{"compound": "rhombohedral In7S10", "space_group": "R32", "method": "r2SCAN+rVV10 and r2SCAN", "max. thickness-shear k² [%]": 4.7, "largest effective transverse piezoelectric coefficient of a clamped film [C m⁻²]": 0.29, "highest figure of merit for piezoelectric energy harvesting [GPa]": 0.97}
{"compound": "SiP2S6", "space_group": "R3", "method": "r2SCAN+rVV10 and r2SCAN", "max. thickness-shear k² [%]": 1.3, "largest effective transverse piezoelectric coefficient of a clamped film [C m⁻²]": 0.32, "highest figure of merit for piezoelectric energy harvesting [GPa]": 0.92}
{"compound": "swedenborgite Be4NaO7Sb", "method": "r2SCAN", "max. thickness-shear k² [%]": 0.3, "largest effective transverse piezoelectric coefficient of a clamped film [C m⁻²]": 0.23, "highest figure of merit for piezoelectric energy harvesting [GPa]": 0.59}
{"compound": "hexagonal AlMnS7Sm3", "space_group": "P63", "method": "r2SCAN and HSE06", "max. thickness-shear k² [%]": 9.1, "largest effective transverse piezoelectric coefficient of a clamped film [C m⁻²]": 0.79, "highest figure of merit for piezoelectric energy harvesting [GPa]": 3.5}
{"compound": "GaCrTeO6", "space_group": "P42nm", "method": "r2SCAN+U and HSE06", "max. thickness-shear k² [%]": 0.0, "largest effective transverse piezoelectric coefficient of a clamped film [C m⁻²]": 0.06, "highest figure of merit for piezoelectric energy harvesting [GPa]": 0.03}
{"compound": "monoclinic H7N2O5PV", "space_group": "P21", "method": "r2SCAN+U+rVV10 and HSE06", "max. thickness-shear k² [%]": 3.9, "largest effective transverse piezoelectric coefficient of a clamped film [C m⁻²]": 0.21, "highest figure of merit for piezoelectric energy harvesting [GPa]": 0.85}
{"compound": "tetragonal BeCN2", "space_group": "I-42d", "method": "r2SCAN", "max. thickness-shear k² [%]": 1.4, "largest effective transverse piezoelectric coefficient of a clamped film [C m⁻²]": 0.27, "highest figure of merit for piezoelectric energy harvesting [GPa]": 1.4}
{"compound": "trigonal BLaO5Si", "space_group": "P31", "method": "r2SCAN", "max. thickness-shear k² [%]": 2.1, "largest effective transverse piezoelectric coefficient of a clamped film [C m⁻²]": 0.60, "highest figure of merit for piezoelectric energy harvesting [GPa]": 3.5}
{"compound": "orthorhombic Na2PdS2", "space_group": "Cmc21", "method": "r2SCAN", "max. thickness-shear k² [%]": 1.1, "largest effective transverse piezoelectric coefficient of a clamped film [C m⁻²]": 0.14, "highest figure of merit for piezoelectric energy harvesting [GPa]": 0.16}
{"compound": "tetragonal HfMgO6W", "space_group": "P42nm", "method": "r2SCAN", "max. thickness-shear k² [%]": 0.1, "largest effective transverse piezoelectric coefficient of a clamped film [C m⁻²]": 0.13, "highest figure of merit for piezoelectric energy harvesting [GPa]": 0.07}
{"compound": "GaAl3P4", "space_group": "P-43m", "method": "r2SCAN", "max. thickness-shear k² [%]": 0.0, "largest effective transverse piezoelectric coefficient of a clamped film [C m⁻²]": 0.03, "highest figure of merit for piezoelectric energy harvesting [GPa]": 0}
{"compound": "cubic Ag3NbS4", "space_group": "P-43m", "method": "r2SCAN+rVV10 and r2SCAN", "max. thickness-shear k² [%]": 0.3, "largest effective transverse piezoelectric coefficient of a clamped film [C m⁻²]": 0.05, "highest figure of merit for piezoelectric energy harvesting [GPa]": 0.06}
{"compound": "orthorhombic AsCu3O6", "space_group": "Cmc21", "method": "r2SCAN and HSE06", "max. thickness-shear k² [%]": 0.1, "largest effective transverse piezoelectric coefficient of a clamped film [C m⁻²]": 0.46, "highest figure of merit for piezoelectric energy harvesting [GPa]": 2.0}
{"compound": "tetragonal KNbO7Si2", "space_group": "P4bm", "method": "r2SCAN", "max. thickness-shear k² [%]": 9.9, "largest effective transverse piezoelectric coefficient of a clamped film [C m⁻²]": 0.60, "highest figure of merit for piezoelectric energy harvesting [GPa]": 4.7}
{"compound": "orthorhombic CuS3SnY", "space_group": "Ama2", "method": "r2SCAN", "max. thickness-shear k² [%]": 3.9, "largest effective transverse piezoelectric coefficient of a clamped film [C m⁻²]": 0.22, "highest figure of merit for piezoelectric energy harvesting [GPa]": 0.32}
{"compound": "AgIn4GaSe8", "space_group": "P-42m", "method": "r2SCAN+rVV10 and r2SCAN", "max. thickness-shear k² [%]": 3.2, "largest effective transverse piezoelectric coefficient of a clamped film [C m⁻²]": 0.31, "highest figure of merit for piezoelectric energy harvesting [GPa]": 1.1}
{"compound": "LiFeP2O7", "space_group": "P21", "method": "r2SCAN+U and HSE06", "max. thickness-shear k² [%]": 1.6, "largest effective transverse piezoelectric coefficient of a clamped film [C m⁻²]": 0.29, "highest figure of merit for piezoelectric energy harvesting [GPa]": 1.3}
{"compound": "SrCaGe2N4", "space_group": "I-4", "method": "r2SCAN", "max. thickness-shear k² [%]": 23.4, "largest effective transverse piezoelectric coefficient of a clamped film [C m⁻²]": 2.75, "highest figure of merit for piezoelectric energy harvesting [GPa]": 46.6}
{"compound": "hexagonal SeTeW", "space_group": "P-6m2", "method": "r2SCAN+rVV10 and r2SCAN", "max. thickness-shear k² [%]": 0.0, "largest effective transverse piezoelectric coefficient of a clamped film [C m⁻²]": 0.06, "highest figure of merit for piezoelectric energy harvesting [GPa]": 0.02}
{"compound": "Ag3AuSe2", "space_group": "R32", "method": "r2SCAN", "max. thickness-shear k² [%]": 4.7, "largest effective transverse piezoelectric coefficient of a clamped film [C m⁻²]": 0.42, "highest figure of merit for piezoelectric energy harvesting [GPa]": 1.3}
{"compound": "half-Heusler AuSnY", "method": "r2SCAN", "max. thickness-shear k² [%]": 1.7, "largest effective transverse piezoelectric coefficient of a clamped film [C m⁻²]": 0.42, "highest figure of merit for piezoelectric energy harvesting [GPa]": 0.96}
{"compound": "orthorhombic BaBi2CaZn", "space_group": "Cmc21", "method": "r2SCAN+rVV10 and r2SCAN", "max. thickness-shear k² [%]": 5.9, "largest effective transverse piezoelectric coefficient of a clamped film [C m⁻²]": 0.72, "highest figure of merit for piezoelectric energy harvesting [GPa]": 2.5}
{"compound": "CsHgBr3", "space_group": "P3121", "method": "r2SCAN+rVV10 and r2SCAN", "max. thickness-shear k² [%]": 1.2, "largest effective transverse piezoelectric coefficient of a clamped film [C m⁻²]": 0.13, "highest figure of merit for piezoelectric energy harvesting [GPa]": 0.14}
{"compound": "InGaS3", "space_group": "P61", "method": "r2SCAN", "max. thickness-shear k² [%]": 0.1, "largest effective transverse piezoelectric coefficient of a clamped film [C m⁻²]": 0.06, "highest figure of merit for piezoelectric energy harvesting [GPa]": 0.04}
{"compound": "half-Heusler BiPdSc", "method": "r2SCAN", "max. thickness-shear k² [%]": 0.2, "largest effective transverse piezoelectric coefficient of a clamped film [C m⁻²]": 0.17, "highest figure of merit for piezoelectric energy harvesting [GPa]": 0.13}
{"compound": "orthorhombic BrIn5S5", "space_group": "Pmn21", "method": "r2SCAN", "max. thickness-shear k² [%]": 0.5, "largest effective transverse piezoelectric coefficient of a clamped film [C m⁻²]": 0.17, "highest figure of merit for piezoelectric energy harvesting [GPa]": 0.16}
{"compound": "orthorhombic Ag2CaGeS4", "space_group": "I222", "method": "r2SCAN", "max. thickness-shear k² [%]": 22.3, "largest effective transverse piezoelectric coefficient of a clamped film [C m⁻²]": 0.98, "highest figure of merit for piezoelectric energy harvesting [GPa]": 6.3}
{"compound": "Be2Ge2As3P", "space_group": "C2", "method": "r2SCAN", "max. thickness-shear k² [%]": 0.3, "largest effective transverse piezoelectric coefficient of a clamped film [C m⁻²]": 0.18, "highest figure of merit for piezoelectric energy harvesting [GPa]": 0.3}
{"compound": "monoclinic AgAlP2S6", "space_group": "C2", "method": "r2SCAN+rVV10 and r2SCAN", "max. thickness-shear k² [%]": 0.1, "largest effective transverse piezoelectric coefficient of a clamped film [C m⁻²]": 0.06, "highest figure of merit for piezoelectric energy harvesting [GPa]": 0.04}
{"compound": "SrPtTeO6", "space_group": "P312", "method": "r2SCAN", "max. thickness-shear k² [%]": 1.4, "largest effective transverse piezoelectric coefficient of a clamped film [C m⁻²]": 0.38, "highest figure of merit for piezoelectric energy harvesting [GPa]": 1.7}
{"compound": "PtBe5", "space_group": "F-43m", "method": "r2SCAN", "max. thickness-shear k² [%]": 0.1, "largest effective transverse piezoelectric coefficient of a clamped film [C m⁻²]": 0.17, "highest figure of merit for piezoelectric energy harvesting [GPa]": 0.11}
{"compound": "trigonal MgTe2Zn", "space_group": "P3m1", "method": "r2SCAN+rVV10 and r2SCAN", "max. thickness-shear k² [%]": 1.9, "largest effective transverse piezoelectric coefficient of a clamped film [C m⁻²]": 0.22, "highest figure of merit for piezoelectric energy harvesting [GPa]": 0.63}